Computed values

Pt2SeS (No. 115) | DFT-HSE06 | calculated direct band gap: 1.47 eV
AgCuHgGeSe4 (No. 82) | r2SCAN+rVV10 | daylight transmittance at a film thickness of 10 nm: 57 % | −ε′/ε″ (1064 nm): 0.00 | power reflection coefficient at 1064 nm: 34 % | ΔR between polarizations at 1064 nm: 1 points
Ba2ZnAs2 (Ibam), (100) surface | DFT-r2SCAN | E_vac − E_VBM: 2.7 eV
intermetallic LiPd2Cu2 (No. 166) | phonons alone in r2SCAN, at 300 K | electronic mean free path ℓ at room temperature: 34.0 nm
LiCu4B10C10N10I5 (No. 1), gap: HSE06, wavelength: 589, thickness: 500 | r2SCAN+rVV10 with independent particles and HSE06's gap, where absorption reaches 1 per μm | optical absorption edge taken at α = 1 μm⁻¹: 0.85 eV
CdInAsS (No. 160) | HSE06+D3 | calculated direct band gap: 1.00 eV | theoretical density: 5.34 g/cm³ | decomposition energy (negative if stable): 22 meV/atom
YTe2Se (No. 63) | vdW-DF3-opt2 | theoretical density: 6.35 g/cm³ | decomposition energy (negative if stable): 24 meV/atom | Fermi-level density of states: 0.17 per eV per atom
anti-CdI2-type tantalum hemicarbide, (01-11) facet | DFT-r2SCAN | work function φ: 4.5 eV
RaHfO3 (Pm-3m) | DFT-r2SCAN | E_form: -3.6 eV/atom
CaPd3O6 (Cmmm), (021) surface | DFT-r2SCAN | E_vac − E_VBM: 5.5 eV
1T-rhodium ditelluride (No. 164) | G0W0@r2SCAN | hot-electron lifetime at 2 eV (G0W0): 8.7 fs | G0W0 electron inelastic mean free path at 2 eV: 6.0 nm | G0W0 electron inelastic mean free path at 5 eV: 2.6 nm | hot-hole lifetime at 2 eV (G0W0): 4.4 fs | G0W0 hole inelastic mean free path at 2 eV: 1.2 nm
intermetallic NiCuBe2 (No. 225), spin-orbit: if heavy | DFT-r2SCAN | 300 K resistivity of 8-nm-wide square nanowires from r2SCAN, corrected for spin-orbit interaction where applicable: 12.2 μΩ·cm
AgGaSn2P4 (silver gallium tin phosphide) (No. 82) | DFT-r2SCAN | magnetic moment: 0.0 Bohr magnetons per atom
K3O (potassium oxide) (No. 193), spin-orbit: if heavy | DFT-r2SCAN | 300 K resistivity of 8-nm-wide square nanowires from r2SCAN, corrected for spin-orbit interaction where applicable: 59.4 μΩ·cm
aluminum antimonate (AlSbO4) (No. 109) | DFT-r2SCAN | calculated Kane energy at the minimum direct band gap: 0.00 eV
KNbO2 (potassium niobium oxide) (No. 194) | DFT-HSE06 | magnetic moment: 0.0 Bohr magnetons per atom